compound & space group & theory & volume [Å³/atom] \\
\hline
Tc₃Ca₆O₁₄ & P3 & r2SCAN & 13 \\
Pt₄PdV₃ & Pmmm & r2SCAN & 15 \\
AlMgCa₂ & Fm3̄m & r2SCAN & 28 \\
NiCu₂TeO₆ & I2₁2₁2₁ & r2SCAN+U & 11 \\
NpTm₂N₄ & Pbam & r2SCAN & 13 \\
GaZnRh₂Sr₂ & Ibam & r2SCAN & 23 \\
CsYTe2 & R-3m & r2SCAN+rVV10 & 39 \\
RhCoNb & Cmcm & r2SCAN & 14 \\
ZrTaNb6 & Amm2 & r2SCAN & 19 \\
SnIr₄La₂Ge₃ & P4̄m2 & r2SCAN & 19 \\
Au₂RhMn & P4/mmm & r2SCAN & 16 \\
Cu₃BiSe₄ & Pmn2₁ & r2SCAN & 23 \\